Calculated properties

4H-SiC, B-Mg pair (B(C)–Mg(Si)), hk configuration, Si(h) and C(k) sites, total magnetic moment 1 μ_B for q = 0 and 0 μ_B for q = -1 by HISS (remark: one charge is never the lowest (negative U); from an extrapolated curve; such barriers missed their lab check, and real ones can be far lower) => classical capture barrier from the configuration-coordinate curves (hole capture at charge -1) 0.17 eV
wurtzite ZnO in P6₃mc, N-vacancy pair (N(O)–Va(Zn)), total magnetic moment 2 μB for q = -1 and 1 μB for q = -2 by HSE06 (remark: one charge is never the lowest (negative U); the carrier changes its orbital on the way; from an extrapolated curve; such barriers missed their lab check, and real ones can be far lower) => classical capture barrier from the configuration-coordinate curves (hole capture at charge -2) 0.26 eV
wurtzite GaN in P6₃mc, Li-S pair (Li(Ga)–S(N)), total magnetic moment 2 μB for q = +1 and 1 μB for q = 0 by HSE06 (remark: from an extrapolated curve; such barriers missed their lab check, and real ones can be far lower) => classical capture barrier from the configuration-coordinate curves (electron capture at charge +1) 1.52 eV, Marcus capture barrier (electron capture at charge +1) 1.96 eV, classical capture barrier from the configuration-coordinate curves (hole capture at charge 0) 0.02 eV, Marcus capture barrier (hole capture at charge 0) 0.03 eV
HfSiO₄ in I4₁/amd, N replacing O (N(O)), net magnetization 1 μB (q = +2), 0 μB (q = +1), metastable geometry for q = +2 by DD-r2SCAN (remark: one charge is never the lowest (negative U); the same atoms are lower as another defect; the spin is unsure; from an extrapolated curve; such barriers missed their lab check, and real ones can be far lower) => classical capture barrier from the configuration-coordinate curves (hole capture at charge +1) 0.01 eV
HfZrO4 in Pc, La on Zr's site next to a vacancy of O, on the O site with 1 Hf + 2 Zr neighbours at a mean 2.11 Å, net spin 0 μB at charge +1 and 1 μB at charge 0 by HISS (remark: such barriers missed their lab check, and real ones can be far lower) => classical capture barrier from the configuration-coordinate curves (electron capture at charge +1) 0.11 eV, Marcus capture barrier (electron capture at charge +1) 0.11 eV
2H-AlN, Ti-H pair (Ti(Al)–Hᵢ), net magnetization 1 μB (q = +1), 0 μB (q = 0), metastable geometry for q = +1 by HSE06 (remark: one charge is never the lowest (negative U); such barriers missed their lab check, and real ones can be far lower) => classical capture barrier from the configuration-coordinate curves (electron capture at charge +1) 1.72 eV, Marcus capture barrier (electron capture at charge +1) 2.36 eV, classical capture barrier from the configuration-coordinate curves (hole capture at charge 0) 0.04 eV, Marcus capture barrier (hole capture at charge 0) 0.01 eV
cubic Y2O3 in Ia-3, Bi on Y's site, on the Y site with 6 O neighbours at a mean 2.28 Å, net spin 1 μB at charge -1 and 0 μB at charge -2, in a metastable form at charge -2 by DD-r2SCAN (remark: one charge is never the lowest (negative U); such barriers missed their lab check, and real ones can be far lower) => classical capture barrier from the configuration-coordinate curves (electron capture at charge -1) 0.00 eV, Marcus capture barrier (electron capture at charge -1) 0.00 eV
diamond-cubic Ge in Fd-3m, Bi on Ge's site next to C on Ge's site, net spin 1 μB at charge 0 and 0 μB at charge -1 by HISS (remark: from an extrapolated curve; such barriers missed their lab check, and real ones can be far lower) => classical capture barrier from the configuration-coordinate curves (electron capture at charge 0) 0.00 eV, classical capture barrier from the configuration-coordinate curves (hole capture at charge -1) 0.92 eV
baddeleyite-type HfO₂, In-Nb pair (In(Hf)–Nb(Hf)), total magnetic moment 0 μB for q = 0 and 1 μB for q = -1 by HISS (remark: such barriers missed their lab check, and real ones can be far lower) => classical capture barrier from the configuration-coordinate curves (electron capture at charge 0) 0.34 eV, Marcus capture barrier (electron capture at charge 0) 0.34 eV
α-Al₂O₃ in R3̄c, Si replacing Al (Si(Al)), total magnetic moment 0 μB for q = -1 and 1 μB for q = -2 by HISS (remark: it has rearranged away from the named sites; such barriers missed their lab check, and real ones can be far lower) => classical capture barrier from the configuration-coordinate curves (electron capture at charge -1) 0.39 eV
β-Ga2O3 in C2/m, P on O's site, on the O site with 4 Ga neighbours at a mean 2.01 Å, and after taking an electron on the O site with 3 Ga neighbours at a mean 1.87 Å, net spin 0 μB at charge +7 and 1 μB at charge +6 by r2SCAN (remark: it has rearranged away from the named sites; the same atoms are lower as another defect; one charge is never the lowest (negative U); an unsure charge correction; one vibration describes it poorly; from an extrapolated curve; such barriers missed their lab check, and real ones can be far lower) => classical capture barrier from the configuration-coordinate curves (electron capture at charge +7) 0.01 eV, Marcus capture barrier (electron capture at charge +7) 0.00 eV
3C-GaP, P-on-Ga antisite defect (P(Ga)), total magnetic moment 1 μB for q = +1 and 0 μB for q = 0 by HSE06 (remark: one vibration describes it poorly; from an extrapolated curve; such barriers missed their lab check, and real ones can be far lower) => classical capture barrier from the configuration-coordinate curves (hole capture at charge 0) 0.02 eV
cassiterite (SnO₂), S replacing O (S(O)), net magnetization 0 μB (q = +2), 1 μB (q = +1), metastable geometry for q = +2 by HISS (remark: one charge is never the lowest (negative U); a lower electronic state was found; one vibration describes it poorly; such barriers missed their lab check, and real ones can be far lower) => classical capture barrier from the configuration-coordinate curves (hole capture at charge +1) 0.52 eV
rhombohedral LaAlO3 in R-3c, vacancy of O, net spin 0 μB at charge +2 and 1 μB at charge +1 by HISS (remark: such barriers missed their lab check, and real ones can be far lower) => classical capture barrier from the configuration-coordinate curves (electron capture at charge +2) 0.09 eV, Marcus capture barrier (electron capture at charge +2) 0.09 eV, classical capture barrier from the configuration-coordinate curves (hole capture at charge +1) 1.91 eV, Marcus capture barrier (hole capture at charge +1) 1.57 eV
c-In₂O₃, Na replacing In (Na(In)), In site type: 6 × O at mean 2.19 Å, spin polarization 1 μB at q = +1 and 0 μB at q = 0 by HSE06 (remark: the same atoms are lower as another defect; the carrier changes its orbital on the way; the host also self-traps holes; from an extrapolated curve; such barriers missed their lab check, and real ones can be far lower) => classical capture barrier from the configuration-coordinate curves (hole capture at charge 0) 0.06 eV, Marcus capture barrier (hole capture at charge 0) 0.08 eV
beta-Si₃N₄ in P6₃/m, Ti-vacancy pair (Ti(Si)–Va(N)), N site type: 3 × Si at mean 1.73 Å, spin polarization 1 μB at q = 0 and 0 μB at q = -1 by DD-r2SCAN (remark: such barriers missed their lab check, and real ones can be far lower) => classical capture barrier from the configuration-coordinate curves (electron capture at charge 0) 1.66 eV, Marcus capture barrier (electron capture at charge 0) 1.79 eV, classical capture barrier from the configuration-coordinate curves (hole capture at charge -1) 2.39 eV, Marcus capture barrier (hole capture at charge -1) 1.66 eV